Simulation summary

| formula | symmetry | case | method | remark | result |
|---|---|---|---|---|---|
| FrPbBi | Imm2, no. 44 | - | r2SCAN | doubtful | hole effective mass (harmonic mean over directions) 0.596 m_0 |
| HfGe2 | Cmcm | - | PBEsol | - | near-Fermi-level density of states (DOS, window half-width ≈ 0.2 eV) 0.278 states/eV per atom |
| Sr3Ca3Sn2Si | P-62c, no. 190 | - | PET-MAD-S 1.6 (machine-learned potential) | - | average volume per atom 33.5 A^3/atom |
| Nb3Ru4In | R-3m | Zr substituting for Nb (8-fold site), 1 in 12 | HSE06 | - | substitutional energy -1.20 eV |
| Ca2Mg3La | P4/mmm, no. 123 | - | LDA | - | near-Fermi-level density of states (DOS, window half-width ≈ 0.4 eV) 0.935 states/eV per atom |
| Li2ScInTe4 | Fdd2, no. 43 | - | r²SCAN+rVV10 | doubtful: it includes the strain energy of another functional's geometry | E_f -0.99 eV per atom |
| Ti2InN | R-3m, no. 166 | substitutional Ga on the In site, sublattice concentration 1/7 | r²SCAN+SOC | - | near-Fermi-level density of states (DOS, window half-width ≈ 0.4 eV) 0.528 states/eV per atom |
| Mg7YZn5 | Cm, no. 8 | neutral antisite Zn on the Mg sublattice (next to 7 Mg, 1 Y and 6 Zn), supercell size: 26 atoms | r²SCAN+rVV10 | - | near-Fermi-level density of states (DOS, window half-width ≈ 0.4 eV) 0.299 states/eV per atom |
| Ti2IrPdCu2Al2 | P-4m2 | - | r²SCAN+rVV10 | - | near-Fermi-level density of states (DOS, window half-width ≈ 0.4 eV) 0.510 states/eV per atom |
| CuAg3N4C4O4 | P-1, no. 2 | - | rev-vdW-DF2 | - | optical absorption threshold at 10 per micron 2.753 eV; optical reflectance for 589 nm light 19.43 %; real part of the complex refractive index at 589 nm 2.577; absorption index k at 589 nm 0.022; real part of the complex refractive index at 193 nm 1.284; absorption index k at 193 nm 1.167 |
| CaHf3N4 | P6_3/mmc, no. 194 | substitutional Na on the Ca site, sublattice concentration 1/6 | PBEsol | - | substitutional energy 1.46 eV |
| Sc2Zn2O5 | P-3m1, no. 164 | (10-10) facet, 5.5 Å thin film | HISS | - | E_vac − E_CBM 3.81 eV |
| Ga5P3Se3 | Pm | As substituting for Se (2-fold site), 1 in 9 | PBEsol+D3 | doubtful: it includes the strain energy of another functional's geometry | substitutional energy 1.45 eV |
| Si4CGe3 | P-4m2, no. 115 | substitutional P on the Ge site (site 1 of 2), sublattice concentration 1/12 | r2SCAN | - | cell length a 3.698 Å; unit cell dimension c 10.49 Å; mean dopant-site bond length (CN = 4) 2.303 Å; change in average atomic volume -0.997 % |
| SrCaPb2Te4 | P2/m, no. 10 | neutral Cu interstitial, supercell size: 32 atoms | HSE06 | - | calculated widest gap in the density of states around EF 1.859 eV; calculated HOMO-LUMO gap 0.000 eV |
| V3Al | Cmmm, no. 65 | neutral Al vacancy, supercell size: 36 atoms | r2SCAN | - | mean outward NN displacement Δr around the defect -0.135 Å; largest host-atom relaxation distance 0.179 Å |